Simulation summary

According to transition-state theory on optB88-vdW//r²SCAN+rVV10 (no better than guessing on published processes), the initial uptake of (ethylcyclopentadienyl)(pyrrolyl)ruthenium after the inhibitor aniline (100 Pa; a layer with a one-molecule gap in each cell wherever it stays) on clean ruthenium (0001) versus OH-terminated amorphous SiO₂ (4.1 OH/nm²) (at 10 Pa precursor) (remark: r2SCAN+rVV10 missed its lab check on sticking probabilities; first steps on ideal surfaces, not a film's selectivity; one patch of a glass that a learned potential made; the slab has a lower form; this approach missed its lab check on selectivity; uptake on Ru(0001) may be too high; uptake on SiO2 is rough) has a log10[uptake rate on Ru(0001) / uptake rate on SiO₂] at 150 °C of 0.0 and a log10[uptake rate on Ru(0001) / uptake rate on SiO₂] at 350 °C of 2.1.